Formula & Space group & Theory & Total magnetic moment per atom [μ_B/atom] \\
\hline
Ag2GeTeSe2 & Cmc21 & HSE06+D3 & 0.00 \\